When Sr2Bi2O5 in Pnma is calculated with HSE06, the calculated bandgap energy is 3.20 eV. We ran r2SCAN on Hf3Zr9O23 in P1 and found that its formation energy is -3.67 eV atom⁻¹. We ran r2SCAN+U on Ca8NbMo7O32 in P-4 and found that its formation energy is -2.68 eV atom⁻¹. When CsPt4 in P63/mmc is calculated with PBEsol, the net spin moment is 0.00 μB/atom.